Simulation summary

Q: What does r2SCAN + T-matrix and Boltzmann transport give for a substitutional S atom in cubic diamond (C) (q = +2, defect density 1×10²⁰ cm⁻³, without phonon-carrier scattering) (remark: this method missed its lab check on dopants that give free carriers)?
A: The mean phonon relaxation rate due to defect scattering at 4 THz is 0.15 ns⁻¹, the mean phonon relaxation rate due to defect scattering at 6 THz is 0.84 ns⁻¹, the mean phonon relaxation rate due to defect scattering at 8 THz is 3.3 ns⁻¹, the mean phonon relaxation rate due to defect scattering at 12 THz is 55 ns⁻¹, the mean phonon relaxation rate due to defect scattering at 16 THz is 140 ns⁻¹ and the mean phonon relaxation rate due to defect scattering at 24 THz is 72 ns⁻¹.

Q: What does r2SCAN ΔSCF on r2SCAN+rVV10 geometries give for an N atom (in C10H31N5Ta, which has no bond to the surface; bonded to H, 2 C and Ta) of reacted Ta(NMe2)5 (turned into C10H31N5Ta (with H from the slab, with no bond to the surface)) on Ru(0001), with a full layer of H in fcc hollows (coverage 0.99 per nm²) (remark: its lab check passed, but had no case like this; other products may be lower; the hole is probably overscreened in this small cell; a charge-transfer final state, so the main line may lie higher)?
A: The N 1s core-level binding energy (CLBE, Fermi-level reference, aligned to one measured peak) is 400.79 eV.

Task: estimate the scalar-relativistic LDA result for an isolated pair of neutral Ar and K atoms (lowest electronic state found, head-on collision, by centre-of-mass energy) (remark: not checked against measurements).
Answer: closest-approach distance at 1000 eV 0.4608 Å and closest-approach distance at 3000 eV 0.2981 Å

Task: estimate the DFT (PBEsol) result for a substitutional Be atom in alpha-Ti (No. 194) (remark: this method missed its lab check).
Answer: change in defect formation energy at -1.5% volumetric strain under hydrostatic deformation -93 meV, change in defect formation energy at +1.5% volumetric strain under hydrostatic deformation 88 meV, change in defect formation energy at -2% biaxial strain in the (001) plane -150 meV, change in defect formation energy at +2% biaxial strain in the (001) plane 97 meV, change in defect formation energy at -1% strain under uniaxial stress along [100] -17 meV and change in defect formation energy at +1% strain under uniaxial stress along [100] 20 meV

Task: estimate the HSE06-D3(BJ)//r2SCAN+rVV10 result for the reaction SiH2Cl2(g) → SiH2Cl* + Cl* (dissociative adsorption) at the two atoms of one dimer (bare Si and bare Si) on otherwise H-passivated Si(001)-2×1 surface (2.36 nm² supercell) (remark: r2SCAN+rVV10 missed its lab check on barriers).
Answer: E_a (relative to the adsorbed state) 0.01 eV, energy of the transition state above the separated reactants -0.52 eV, E_a,rev 2.07 eV and effective energy barrier (largest climb from any state to any later state on the path) 0.01 eV

Q: What does RPBE//rev-vdW-DF2 give for the dissociation of adsorbed SiClOCH3 into adsorbed CH3O and SiCl on the Si-terminated NbSi2(10-12) surface (remark: not checked against measurements)?
A: The reaction energy at infinite separation of the adsorbed species is -0.61 eV.

Q: What does LDA + Kubo-Greenwood on PBEsol geometries give for amorphous CaSi (melt-quenched, atoms at rest) (remark: the same calculation in r2SCAN missed its lab check on glasses; the true value may be far higher, owing to localization; it may even be an insulator; a learned potential made the glass)?
A: The ρ_0 is 903 uOhm cm.

Q: What does ωB97M-V//ωB97X-D3(BJ) give for the gas-phase dissociation HfCpMe → HfMe + Cp (remark: not checked against measurements; spin-contaminated)?
A: The bond dissociation energy (BDE) at 0 K is 4.36 eV.

Task: estimate the RPBE + transition-state theory with r2SCAN vibrations result for the Au-Al compound AuAl2 (No. 225) (Al-rich by 0.2 at.%) (remark: the same calculation in r2SCAN missed its lab check on diffusion in compounds; a lower path may exist).
Answer: local Arrhenius slope at 300 °C, as an activation energy, of the net-transport (not tracer) diffusivity of Al 1.95 eV, log₁₀(D / cm² s⁻¹) for net Al transport at 100 °C (non-tracer) -28.6, log₁₀(D / cm² s⁻¹) for net Al transport at 300 °C (non-tracer) -19.5 and log₁₀(D / cm² s⁻¹) for net Al transport at 400 °C (non-tracer) -16.9

Task: estimate the r2SCAN+rVV10//rev-vdW-DF2 result for the reaction Co(tmeda)Cl2* + SiCl3* → Co(tmeda)Cl* + SiCl4* on Si-terminated CoSi2(111) (tmeda: tetramethylethylenediamine) (remark: the same calculation in rev-vdW-DF2 missed its lab check; close to its periodic image, so may depend on the cell's size; further bonds break past the saddle; the top lies below the separated reactants or products).
Answer: activation barrier with respect to the separately adsorbed reactants 0.00 eV

Task: estimate the HSE06 hybrid DFT result for a substitutional C impurity at the O site in zincite (ZnO) (charge +1, spin 3/2, about C3v symmetry, nucleus: O with 4 Zn at 1.94 to 1.99 Å, 3.22 Å from the atom with the most spin, mean of 3 alike) (remark: this charge is never the stable one).
Answer: p-projected spin magnetization within the atom's PAW sphere 0.039 electrons

Task: estimate the rev-vdW-DF2 result for AlH(acac) adsorbed on the Mo(110) surface (acac: acetylacetonate) (remark: some starts fell apart, so it may be short-lived).
Answer: shortest adsorbate-to-substrate Al–Mo bond distance 2.81 Å, shortest adsorbate-to-substrate C–Mo bond distance 2.26 Å, shortest adsorbate-to-substrate H–Mo bond distance 2.03 Å, shortest adsorbate-to-substrate O–Mo bond distance 2.14 Å, intra-adsorbate C–H bond length 1.16 Å and max. C-C bond length (adsorbate) 1.51 Å

Task: estimate the CCSD(T)//PBE0-D3(BJ) result for the gas-phase reaction WHBr4 → WBr3 + HBr (remark: not checked against measurements; the program warned about an electronic state; the products need a change of spin).
Answer: single-step barrier height in enthalpy at 298 K 194.7 kJ/mol

Q: What does B2GP-PLYP-D3(BJ)//ωB97X-D3(BJ) give for the gas-phase dissociative ionization e⁻ + Cu(OH)(Me-amd) → Cu(OH) + Me-amd⁺ (rearranged) + 2 e⁻ (Me-amd: N,N'-dimethylacetamidinato) (remark: not checked against measurements)?
A: The thermochemical threshold at 0 K is 10.33 eV.

Q: What does B3LYP-D4/C-PCM with no outer waters give for [Fe(C2H7NO)(H2O)5]3+ in water (octahedral, sextet, ligand bound by 1 alcohol O, protonated at amine N; ligand, in any protonation state: ethanolamine)?
A: The bond length from Fe to the ligand's alcohol O is 1.795 Å, the distance from Fe to the nearest coordinated water oxygen is 2.087 Å and the longest Fe–OH2 bond length is 2.162 Å.

Task: estimate the r2SCAN+rVV10 result for SiMe3(NHSiMe3) adsorbed on amorphous SiO2 with 2.1 OSiMe3 and 2.1 OH per nm² (non-dissociative adsorption, θ = 0.69 nm⁻²) (remark: one small patch, and a learned potential made the glass; the surface is metastable, as it has a lower form).
Answer: N-H(ads)···O hydrogen bond length (shortest, H···O) 2.03 Å

Q: What does r2SCAN meta-GGA give for substitutional N at the O site in amorphous InGaZnO4 quenched at 270 K/ps (O site, d(O–Ga) = 1.90, 2.04 Å and d(O–In) = 2.12, 2.30 Å in the pristine structure) (remark: a learned potential made the glass; not checked against measurements, and a related check on crystals missed; a single hole may be bound too weakly; one site in one model)?
A: The effective electron correlation energy (U) is -0.41 eV.

Q: What does DD-RSH-CAM give for a substitutional As impurity at the O site in α-SnO (No. 129) (remark: this charge state isn't settled)?
A: The nearest-neighbor As-Sn distance (charge state +1) is 2.58 Å, the As displacement from the ideal lattice site, charge state +1 is 0.22 Å, the nearest-neighbor As-Sn distance (charge state 0) is 2.58 Å, the As displacement from the ideal lattice site, charge state 0 is 0.20 Å, the nearest-neighbor As-Sn distance (charge state -1) is 2.59 Å and the As displacement from the ideal lattice site, charge state -1 is 0.09 Å.

Q: What does r2SCAN+rVV10 give for a slab model of the monoclinic Hf0.5Zr0.5O2 (001) surface (P21/c, free-standing, 6 cation layers) (alternating Hf and Zr planes, 1 O replaced by NH per 27 Å² cell on each surface) (remark: not checked against measurements; sensitive to the arrangement of H)?
A: The ⟨M–O⟩ bond length of 4-coordinated O at the higher-vacuum-level termination is 2.23 Å and the average Bader charge of O bonded to 4 cations at the surface with the higher vacuum level is -1.37 e.

Task: estimate the r2SCAN on r2SCAN+rVV10 geometries result for a freestanding (011)-oriented ZrO2 thin film 8 cation layers thick, cut from the ferroelectric orthorhombic Pca2_1 phase (polar axis along c, 2 H2O adsorbed on each surface per 38 Å² cell) (remark: not checked against measurements).
Answer: bulk energy of the parent phase with respect to monoclinic P21/c bulk 50.0 meV per cation

Q: What does r2SCAN+rVV10 give for one Ru atom on free-standing monolayer 1H-MoS2 with a 21.8° tilt boundary of pentagons and heptagons, with S-S bonds (at the transition state for passing through)?
A: The deformation energy, E_def, of the 2D sheet is 1.68 eV.

Q: What does DFT (PBEsol) give for polar orthorhombic (Pca21) Hf0.5Zr0.5O2 with Ca on 3.12% of the cation sites and compensating vacancies on 1.56% of the O sites ((001) film, -3% biaxial strain, Zr16Hf15CaO63 SQS cell, single domain, axis 1 = long axis, axis 3 ∥ P (fluorite reference)) (remark: not checked against measurements)?
A: The elastic stiffness constant C44 is 85 GPa, the elastic stiffness constant C55 is 93 GPa and the elastic stiffness constant C66 is 136 GPa.

Q: What does DD-PBE0 give for two H at a single O vacancy site in amorphous In Ga Zn oxide with In, Ga and Zn in the atomic ratio 2:3:1 (site-averaged value) (remark: a learned potential made the glass; not checked against measurements)?
A: The reaction energy (eV/H) for vacancy filling from gaseous H2, empty q = 0, filled q = 0, Fermi level pinned at the CBM, negative = favorable is 0.24 eV and the reaction energy (eV/H) for vacancy filling from gaseous H2, empty q = +2, filled q = 0, Fermi level pinned at the CBM, negative = favorable is -0.36 eV.

Q: What does harmonic transition-state theory on r2SCAN+rVV10//rev-vdW-DF2 give for the reaction Mo(NH2)(Cp)* → Mo(Cp)* + NH2* on Mo/N-terminated β-Mo2N(001) (remark: the same calculation in rev-vdW-DF2 missed its lab check on barriers)?
A: The decadic logarithm of the forward rate coefficient in s⁻¹ at 200 °C is 2.5, the decadic logarithm of the forward rate coefficient in s⁻¹ at 300 °C is 4.4, the decadic logarithm of the forward rate coefficient in s⁻¹ at 400 °C is 5.7 and the log₁₀(k_−1/s⁻¹), reverse step, per site with θ = 1 for each reacting adsorbate, T = 300 °C is 7.9.

Q: What does LAK on r2SCAN geometries give for a Ga atom (bonded to 4 O; 2.36 Å from the defect) at an O vacancy holding one H (charge -1; as H on metal; the missing O was bonded to 3 Ga; nearest metals Ga at 1.8 Å, Ga at 2.4 Å, Ga at 2.5 Å, Ga at 2.6 Å and Zn at 3.0 Å) in amorphous Ga-Zn oxide (Ga:Zn = 2:1) (remark: such values missed their lab check; a learned potential made the glass; metals trap two of the electrons, and in HSE06 such forms are almost never as stable as charge +1)?
A: The ⁷¹Ga NMR quadrupolar coupling parameter C_Q is 27.7 MHz.

Q: What does HSE06 + Boltzmann transport with a constant relaxation time give for NaGe6As6 (No. 12) (r2SCAN-optimized geometry with lattice parameters b < c < a) (remark: the same calculation in r2SCAN missed its lab check on Hall coefficients for a constant mean free path; a component's sign depends on the scattering that is assumed; so anisotropic that a polycrystal's value can lie far from the mean)?
A: The direction-averaged initial slope dρ_H/dB of the ordinary Hall resistivity at 295 K (negative if electron-like) is -8.21 ×10⁻¹⁰ m³/C.

Task: estimate the ωB97M-V//ωB97X-D3(BJ) result for gaseous B(SH)2⁻ (anion of: bis(sulfanyl)boron).
Answer: spin multiplicity of the lowest electronic state 1

Task: estimate the ωB97M-V/SMD//B3LYP-D4 result for the hydrolysis of the Si–C bond in SiF3-CH2SiH3 (a cluster model of SiC or SiCO) by water in aqueous solution (extra explicit H2O: 3, medium: pure water, mechanism: associative) (remark: this method missed its lab check).
Answer: gas-phase electronic term ΔE‡_gas of the Gibbs energy of activation at 25 °C 125.6 kJ/mol, implicit solvation term in ΔG‡ (25 °C) -21.8 kJ/mol, contribution of the zero-point energy change to the free energy of activation at 25 °C -1.0 kJ/mol, thermal enthalpy correction to ΔG‡ (excluding ZPE) at 25 °C -2.3 kJ/mol and −TΔS‡ at 25 °C 49.6 kJ/mol

Q: What does scalar-relativistic LDA give for the isolated neutral Al–Ar diatomic system (head-on approach along the lowest potential curve found, at the stated c.m. energy) (remark: not checked against measurements)?
A: The closest-approach distance at 1000 eV is 0.4188 Å and the closest-approach distance at 3000 eV is 0.2541 Å.

Task: estimate the HSE06 on r2SCAN geometries result for In2O3:Sc (Ia-3, [Sc] = 9.5×10²⁰ cm⁻³, 3.12% of In sites) (periodic supercell, dopant charge state q = 0, site next to 6 O, undoped r2SCAN cell parameters, site point group 2, SOC not included) (remark: this method missed its lab check; another form is close in energy, and other methods may prefer it).
Answer: theoretical change in the gap between the host-like VBM and CBM on doping 0.092 eV

Q: What does BEEF-vdW on rescaled rev-vdW-DF2 geometries give for W in place of one N atom 4.8 Å below the N-terminated ε-TaN(10-11) surface (relaxed W position: off-site) (remark: the same calculation in rev-vdW-DF2 missed its lab check on pure metals; metastable, as a structure with a displaced host atom lies over 1 eV lower)?
A: The substitution energy (W taken from solid W, N returned to gaseous NH3 minus 3/2 H2) is 9.59 eV.

Task: estimate the r2SCAN ΔSCF result for an O atom (neighbours Zn at 1.92 Å (which has 4 O), Zn at 2.08 Å (4 O), In at 2.14 Å (5 O), In at 2.15 Å (5 O); 3.33 Å from the defect) at an O vacancy (charge +2; the missing O was bonded to 3 In and 1 Zn; nearest metals Zn at 2.1 Å, In at 2.2 Å, In at 2.8 Å, In at 2.9 Å and Ga at 3.1 Å) in amorphous 2:1:1 indium-gallium-zinc oxide (remark: not checked against measurements; a learned potential made the glass; includes a lasting rearrangement of the glass; without the cell's charged background, about 0.2 eV higher per unit of positive charge).
Answer: O 1s core-level shift (CLS) from the mean O binding energy in the pristine film 0.38 eV